Calculated properties

| Compound | Case | Functional | Remark | (+6/+5) charge transition level above the a-HfO₂ VBM [eV] |
|---|---|---|---|---|
| O vacancy with 2 N in place of 2 O beside it near the interface of amorphous HfO₂ on amorphous SiO₂ | a-HfO₂ side of interface 1, d = 1.2 Å | TASK | one site in one model; involves a charge at which two N have bonded as N2 or its anion; the defect moves or rebonds away from this site; an unsure charge correction; the same calculation in HSE06 missed its lab check | 1.32 |